Simulation summary

Q: What does r2SCAN give for trigonal Pb2ZnSeTe2 [P3m1, #156] (at 1.5 GPa)?
A: The unit cell dimension a is 4.300 angstrom, the unit cell dimension c is 10.96 angstrom, the density is 7.699 g/cm3, the ⟨d_NN⟩ is 2.889 angstrom, the minimum first-shell distance around Pb is 2.920 angstrom and the maximum first-shell Pb–neighbour separation r_max is 3.454 angstrom.

Q: What does PBE give for Nd2Fe15Co2 [R-3m]?
A: The unit cell dimension a is 8.536 angstrom and the unit cell dimension c is 12.51 angstrom.
In the lab, it shows a = 8.56, c = 12.507 Å (Th2Zn17 type, XRD Rietveld refinement).

Task: estimate the PBEsol result for monoclinic Zr6AlSb [C2/m, #12] (-1% biaxial strain in the (001) plane).
Answer: unit cell dimension a 10.10 angstrom, unit-cell edge length b 4.188 angstrom, unit cell dimension c 8.740 angstrom, density 6.895 g/cm3, ⟨d_NN⟩ 2.999 angstrom and minimum first-shell distance around Sb 3.100 angstrom

Q: What does PBE give for orthorhombic Sr2TiPbO6 [Amm2, #38] (at 6 GPa)?
A: The unit cell dimension a is 8.025 angstrom, the unit-cell edge length b is 5.808 angstrom, the unit cell dimension c is 5.856 angstrom, the density is 6.404 g/cm3, the ⟨d_NN⟩ is 2.069 angstrom and the minimum first-shell distance around Sr is 2.600 angstrom.